{"formula": "tetragonal BaCdSbF", "sg": "P4/nmm, tetragonal", "xc": "r2SCAN+rVV10", "formation energy per atom [eV per atom]": -2.0}
{"formula": "monoclinic K₂NiCoCl₆", "sg": "P2₁/c, monoclinic", "xc": "r2SCAN+U+rVV10", "formation energy per atom [eV per atom]": -1.5}
{"formula": "KNi2TeSe", "sg": "I4mm", "xc": "r²SCAN", "formation energy per atom [eV per atom]": -0.6}
{"formula": "hexagonal CaAl₁₂O₁₉", "sg": "P6₃/mmc, hexagonal", "xc": "HSE06", "formation energy per atom [eV per atom]": -3.2, "experimental value": "formation enthalpy = -3.4669 eV/atom (hibonite, 298 K)"}
{"formula": "rhombohedral LuAlO₃", "sg": "R3̄c, rhombohedral", "xc": "r²SCAN", "formation energy per atom [eV per atom]": -3.6}
{"formula": "Cd2Mn3S5", "sg": "R3m", "xc": "r2SCAN+rVV10", "formation energy per atom [eV per atom]": -1.0}
{"formula": "hexagonal Ti₅PtSb₃", "sg": "P6₃/mcm, hexagonal", "xc": "r²SCAN", "formation energy per atom [eV per atom]": -0.7}
{"formula": "tetragonal Fe₂Pt₂Al", "sg": "I4/mmm, tetragonal", "xc": "r²SCAN", "formation energy per atom [eV per atom]": -0.5}
{"formula": "TiRhIr", "sg": "Pnma", "xc": "r²SCAN", "formation energy per atom [eV per atom]": -0.8}
{"formula": "rhombohedral Sr₂Pd₃Hg", "sg": "R3̄m, rhombohedral", "xc": "r²SCAN", "formation energy per atom [eV per atom]": -0.6}
{"formula": "hexagonal CaBeSi", "sg": "P6₃/mmc, hexagonal", "xc": "r2SCAN+rVV10", "formation energy per atom [eV per atom]": -0.4}
{"formula": "trigonal CaCO₃", "sg": "P321, trigonal", "xc": "PBE", "formation energy per atom [eV per atom]": -2.3, "experimental value": "CaCO3 (R-3c): formation enthalpy = -2.5017 eV/atom (298 K)"}
{"formula": "rhombohedral YAlO₃", "sg": "R3̄c, rhombohedral", "xc": "r²SCAN", "formation energy per atom [eV per atom]": -3.6, "experimental value": "YAlO3 (perovskite, Pnma): formation enthalpy = -1813.4 kJ/mol (298 K)"}
{"formula": "hexagonal Zr₂V₃Fe", "sg": "P6₃/mmc, hexagonal", "xc": "r²SCAN", "formation energy per atom [eV per atom]": -0.1}
{"formula": "monoclinic ReTc₂O₆", "sg": "P2₁, monoclinic", "xc": "r²SCAN", "formation energy per atom [eV per atom]": -1.6}
{"formula": "tetragonal Zr₂FeCo₃Si₄", "sg": "P4̄m2, tetragonal", "xc": "r²SCAN", "formation energy per atom [eV per atom]": -0.7}
{"formula": "tetragonal PtAuIn₃Al", "sg": "P4/nmm, tetragonal", "xc": "r²SCAN", "formation energy per atom [eV per atom]": -0.5}
{"formula": "SnSe", "sg": "P4/nmm", "xc": "vdW-DF-cx", "formation energy per atom [eV per atom]": -0.3, "experimental value": "SnSe (Pnma): formation enthalpy = -21.7 kcal/mol (298 K, hot-zone calorimetry)"}
{"formula": "RaPa2O6", "sg": "P4/mmm", "xc": "r²SCAN", "formation energy per atom [eV per atom]": -3.7}
{"formula": "AgCuO2", "sg": "Pmna", "xc": "PBE", "formation energy per atom [eV per atom]": -0.3}
{"formula": "ScMnRh4Sb2", "sg": "R-3m", "xc": "r²SCAN", "formation energy per atom [eV per atom]": -0.6}
{"formula": "orthorhombic Cs₂Ni₃Se₄", "sg": "Fmmm, orthorhombic", "xc": "PBE", "formation energy per atom [eV per atom]": -0.7}
{"formula": "triclinic LiMn(CO₃)₂", "sg": "P1̄, triclinic", "xc": "r2SCAN+U", "formation energy per atom [eV per atom]": -1.8}
{"formula": "orthorhombic RbAlH₂", "sg": "Cmcm, orthorhombic", "xc": "r²SCAN", "formation energy per atom [eV per atom]": -0.3}
{"formula": "orthorhombic CsKCoO₃", "sg": "Ama2, orthorhombic", "xc": "r²SCAN", "formation energy per atom [eV per atom]": -1.5}
{"formula": "tetragonal KLiHfF₆", "sg": "P4/nmm, tetragonal", "xc": "r²SCAN", "formation energy per atom [eV per atom]": -3.7}
{"formula": "tetragonal TaP", "sg": "I4₁md, tetragonal", "xc": "r²SCAN", "formation energy per atom [eV per atom]": -1.0}
{"formula": "orthorhombic RhPtGa", "sg": "Pnma, orthorhombic", "xc": "r²SCAN", "formation energy per atom [eV per atom]": -0.5}
{"formula": "elpasolite Cs₂KBiF₆", "xc": "PBE", "formation energy per atom [eV per atom]": -2.7}
{"formula": "LaZrAs", "sg": "I4/mmm", "xc": "r²SCAN", "formation energy per atom [eV per atom]": -1.1}
{"formula": "orthorhombic Cs₂RbI₃", "sg": "Cmcm, orthorhombic", "xc": "HSEsol", "formation energy per atom [eV per atom]": -1.6}
{"formula": "tetragonal HgB₂S₄", "sg": "I4̄, tetragonal", "xc": "r²SCAN", "formation energy per atom [eV per atom]": -0.4}